DFT results

rVV10 gives TiSnSe<sub>4</sub> (C2/m, no. 12) (+2.4% equibiaxial strain in (100)) a volume per atom of 25.4 Å³ per atom.

DFT-PBEsol gives RhAu (I4<sub>1</sub>/amd, no. 141) a volume per atom of 15.3 Å³ per atom.

MACE-MPA-0 (machine-learned potential) predicts that YScGe<sub>2</sub>O<sub>7</sub> (C2, no. 5) has a volume per atom of 13.5 Å³ per atom.

PET-OMat-S (machine-learned potential) predicts that Mg2CdZnO4 (I-42m) has a volume per atom of 13.3 Å³ per atom.